At the r²SCAN+rVV10 with HSE06 band edges level, an Y2C(0001) (R-3m)/InGaZnO4(11-20) (R3m) stack (remark: this method failed a lab check: a barrier's change between two metals on one substrate) shows an n-type barrier height of -0.254 eV and a p-type barrier height of 3.24 eV. At the r²SCAN with hybrid band edges level, the 4H-SiC/a-Nb2Zr2O9 interface (remark: a learned potential made the glass; this method failed a lab check: barrier for electrons) shows an electron barrier height of -0.123 eV.